DFT results

| Crystal | System | Theory | Remark | Intrinsic coercive field from the maximum slope of the switching path, forward [MV/cm] | Theoretical intrinsic coercivity from the steepest slope of the polarization-reversal path, backward [MV/cm] |
|---|---|---|---|---|---|
| wurtzite Al₀.₇₅Sc₀.₂₅N with substitutional Ca (2.08% of cations) and substitutional O (2.08% of anions) | no applied stress, one quasirandom Al₃₅Sc₁₂CaN₄₇O supercell, single-domain homogeneous reversal by way of the h-BN-type structure | DFT-PBEsol | the same calculation in r2SCAN+rVV10 missed its lab check; real films switch at far lower fields | 13.6 | 13.4 |
| polar o-ZrO₂ co-doped on the cation sublattice with Sr (6.25%) and Ta (12.5%) | zero pressure, single Zr₂₆Ta₄Sr₂O₆₄ SQS realization, uniform (no nucleation or domain walls) switching through the tetragonal phase | DFT-PBEsol | the same calculation in r2SCAN+rVV10 missed its lab check; probably an upper bound; the tetragonal structure is distorted; real films switch at far lower fields | 9.4 | 9.1 |
| Sc/F co-substituted polar orthorhombic Hf₀.₅Zr₀.₅O₂, Sc at 3.12% of the cation sublattice and F at 1.56% of the anion sublattice | at zero stress, one Zr₁₆Hf₁₅ScO₆₃F SQS realization, spatially uniform switching, roles of polar and spacer layers exchanged | DFT-r2SCAN | the same calculation in r2SCAN+rVV10 missed its lab check; another path to the same state is lower; real films switch at far lower fields | 14.3 | 12.2 |
| N/F anion-codoped Pca21 Hf₀.₅Zr₀.₅O₂, N on 1.56% and F on 1.56% of the anion sublattice | at zero stress, one Hf₁₆Zr₁₆O₆₂NF SQS realization, spatially uniform switching, roles of polar and spacer layers exchanged | r²SCAN+rVV10 | this method missed its lab check; another path to the same state is lower; real films switch at far lower fields | 18.0 | 14.5 |
| polar orthorhombic (Pca21) Hf0.5Zr0.5O2 with Y on 12.5% of the cation sites and compensating vacancies on 3.12% of the O sites | (111) film at 0% biaxial strain, one quasi-random Hf14Zr14Y4O62 cell, uniform polarization reversal with oxygen crossing the cation planes, through Pbcm | DFT-PBEsol | the same calculation in r2SCAN+rVV10 missed its lab check; real films switch at far lower fields | 22.7 | 27.4 |
| Ca-substituted polar orthorhombic HfO₂ with Ca on 6.25% of cation sites and 3.12% of the O sites vacant to compensate it | -2% biaxially strained (111) film, disorder represented by a single Hf₃₀Ca₂O₆₂ SQS, concerted polarization flip, polar and spacer layers exchanging roles | DFT-r2SCAN | the same calculation in r2SCAN+rVV10 missed its lab check; real films switch at far lower fields | 8.6 | 6.2 |
| Pca2₁ HfO₂ with 12.5% Ce on the cation sites | ε = +2% (biaxial), (111) film, Hf₂₈Ce₄O₆₄ SQS supercell, uniform P reversal along the tetragonal-mediated path | r²SCAN+rVV10 | this method missed its lab check; real films switch at far lower fields | 11.4 | 12.1 |
| polar orthorhombic HfO₂ (No. 29) with 1.56% of the anions replaced by C and 1.56% of the O sites vacant to balance charge | tetragonal-phase-mediated homogeneous ferroelectric switching, Hf₃₂CO₆₂ supercell, zero external stress | DFT-r2SCAN | the same calculation in r2SCAN+rVV10 missed its lab check; real films switch at far lower fields | 13.0 | 13.4 |